We ran LDA + Kubo-Greenwood on PBEsol geometries on vacancies created by randomly removing Al atoms in tetragonal Os2Al3 in I4/mmm (6.0 per 100 lattice sites, or 10% of the Al sites, atoms at rest, averaged over directions) (remark: not checked against measurements; spin-orbit coupling, which is left out, would probably raise it) and found that its residual resistivity is 106 μΩ cm and its residual resistivity per defect concentration is 18 μΩ cm per % of sites.